GaYTe3 [#40], positive charge carriers (holes) by r²SCAN+SOC (remark: The undoped crystal's own electrons and holes change the coefficient by 10 μV/K or more up to 10¹⁸ per cm³ at 600 K and up to 10¹⁹ at 900 K, and the second set's often at heavier doping and lower temperature too. Those values hang on the gap, and on giving electrons and holes the same relaxation time. r2SCAN usually makes a gap too narrow. HSE06 gives these bands a gap of 0.84 eV) => 600 K Seebeck coefficient when doped to 1e+18 carriers per cubic centimeter 452 uV/K, 600 K Seebeck coefficient when doped to 1e+19 carriers per cubic centimeter 303 uV/K, 600 K Seebeck coefficient when doped to 1e+20 carriers per cubic centimeter 128 uV/K, 600 K Seebeck coefficient when doped to 1e+21 carriers per cubic centimeter 50 uV/K
rhombohedral AlF3, positive charge carriers (holes) by PBEsol on HSE06 bands+SOC (remark: At their thermal speed the carriers would travel less than 0.5 nm between collisions, so transport in bands, which the calculation assumes, doesn't hold) => 300 K charge-carrier drift mobility parallel to the a-axis 1.1 cm² V⁻¹ s⁻¹, drift mobility along the c axis at 300 K 2.0 cm² V⁻¹ s⁻¹